TaRu2Cu [I-4m2], on the lattice of TaRu2Pt; PBEsol+SOC; total magnetic moment per atom: 0.1 μ_B/atom